compound & symmetry & method & remark & E − E$_{ZB}$ [meV per atom] \\
\hline
GaP & R$\bar{3}$m, No. 166 & r²SCAN & doubtful: it includes the strain energy of another functional's geometry & 148.8 \\